Computed values

* 2H-MoS₂:Re (P63/mmc, 12.5% Mo-site substitution, [Re] = 2.3×10²¹ cm⁻³), layered bulk crystal, periodic neutral dopants, pristine r2SCAN+rVV10 cell, no SOC: HSE06 on r2SCAN+rVV10 geometries (remark: this method missed its lab check; the sampled k-points may miss some valleys) optical effective mass (undoped host with as many electrons in jellium) 0.768 m_e, unscreened plasma energy (undoped host with as many electrons in jellium) 2.03 eV
* SiGe (F-43m) with B on 3.12% of the Si sites (7.3×10²⁰ cm⁻³), ordered alloy, periodic array of neutral dopants, at the undoped r2SCAN lattice, no spin-orbit coupling: LAK on r2SCAN geometries (remark: the same calculation in HSE06 missed its lab check) optical effective mass (undoped host with as many holes in rigid bands) 0.334 m_e, unscreened plasma energy (undoped host with as many holes in rigid bands) 1.74 eV
* cubic SiC (3C, F-43m) doped with 4.5×10²⁰ cm⁻³ Sb (0.926% of the Si sites), non-SOC calculation, ordered array of neutral impurities, host at its undoped r2SCAN lattice constants: LAK on r2SCAN geometries (remark: the same calculation in HSE06 missed its lab check) optical effective mass (undoped host with as many electrons in rigid bands) 0.337 m_e, unscreened plasma energy (undoped host with as many electrons in rigid bands) 1.35 eV
* 3C-SiC:As (F-43m, [As] = 1.5×10²¹ cm⁻³, 3.12% of Si sites), non-SOC calculation, ordered array of neutral impurities, host at its undoped r2SCAN lattice constants: r²SCAN (remark: the same calculation in HSE06 missed its lab check) optical effective mass (undoped host with as many electrons in rigid bands) 0.372 m_e, unscreened plasma energy (undoped host with as many electrons in rigid bands) 2.37 eV
* gallium-doped silicon (Fd-3m) with a substitutional dopant concentration of 7.7×10²⁰ cm⁻³ (1.56 at.%), non-SOC calculation, ordered array of neutral impurities, host at its undoped r2SCAN lattice constants: TASK on r2SCAN geometries (remark: the same calculation in HSE06 missed its lab check) optical effective mass (undoped host with as many holes in rigid bands) 0.332 m_e, unscreened plasma energy (undoped host with as many holes in rigid bands) 1.79 eV
* 2H-MoS2 (P63/mmc) with V on 12.5% of the Mo sites (2.3×10²¹ cm⁻³), bulk layered crystal, periodic array of neutral dopants, at the undoped r2SCAN+rVV10 lattice, no spin-orbit coupling: TASK on r2SCAN+rVV10 geometries (remark: the same calculation in HSE06 missed its lab check) optical effective mass (undoped host with as many holes in jellium) 0.946 m_e, unscreened plasma energy (undoped host with as many holes in jellium) 1.83 eV
* Si3Ge (P-4m2) with B on 3.12% of the Ge sites (3.8×10²⁰ cm⁻³), ordered alloy, periodic array of neutral dopants, at the undoped r2SCAN lattice, no spin-orbit coupling: LAK on r2SCAN geometries (remark: the same calculation in HSE06 missed its lab check) optical effective mass (undoped host with as many holes in rigid bands) 0.340 m_e, unscreened plasma energy (undoped host with as many holes in rigid bands) 1.24 eV
* bismuth-doped silicon (Fd-3m) with a substitutional dopant concentration of 2.3×10²⁰ cm⁻³ (0.463 at.%), non-SOC calculation, ordered array of neutral impurities, host at its undoped r2SCAN lattice constants: TASK on r2SCAN geometries (remark: the same calculation in HSE06 missed its lab check) optical effective mass (undoped host with as many electrons in rigid bands) 0.294 m_e, unscreened plasma energy (undoped host with as many electrons in rigid bands) 1.04 eV
* 4H-SiC (P63mc) with Sb on 6.25% of the Si sites (3.0×10²¹ cm⁻³), periodic array of neutral dopants, site beside 4 C (quasi-cubic), at the undoped r2SCAN lattice, site symmetry 3m, no spin-orbit coupling: HSE06 on r2SCAN geometries (remark: this method missed its lab check; another form is close in energy, and other methods may prefer it) optical effective mass (undoped host with as many electrons in rigid bands) 0.497 m_e, unscreened plasma energy (undoped host with as many electrons in rigid bands) 2.90 eV
* arsenic-doped silicon (Fd-3m) with a substitutional dopant concentration of 9.2×10²⁰ cm⁻³ (1.85 at.%), non-SOC calculation, ordered array of neutral impurities, host at its undoped r2SCAN lattice constants: TASK on r2SCAN geometries (remark: the same calculation in HSE06 missed its lab check) optical effective mass (undoped host with as many electrons in rigid bands) 0.353 m_e, unscreened plasma energy (undoped host with as many electrons in rigid bands) 1.89 eV
* Si3Ge (P-4m2) with In on 6.25% of the Ge sites (7.5×10²⁰ cm⁻³), ordered alloy, periodic array of neutral dopants, at the undoped r2SCAN lattice, no spin-orbit coupling: LAK on r2SCAN geometries (remark: the same calculation in HSE06 missed its lab check) optical effective mass (undoped host with as many holes in rigid bands) 0.359 m_e, unscreened plasma energy (undoped host with as many holes in rigid bands) 1.70 eV
* P63mc 4H-SiC with 2.78% Sb occupancy of the Si sublattice (1.3×10²¹ cm⁻³), dopants: neutral and periodic, site: quasi-cubic, neighbors: 4 C, lattice: undoped r2SCAN, site symmetry: 3m, SOC: off: TASK on r2SCAN geometries (remark: the same calculation in HSE06 missed its lab check; another form is close in energy, and other methods may prefer it) optical effective mass (undoped host with as many electrons in rigid bands) 0.428 m_e, unscreened plasma energy (undoped host with as many electrons in rigid bands) 2.08 eV